formula, system, method, remark, intensity-weighted centroid of the harmonic frequencies [cm^-1]
uncovered (111) face of aluminum, "band of the Al-Cl stretch of Cl bonded to Al and Mo (3 modes per cell) at the reacting site after the step MoOCl4 → MoOCl3* + Cl*, cell area 1.1 nm²", rev-vdW-DF2, such values missed their lab check in r2SCAN+rVV10; the product may have lower forms, 305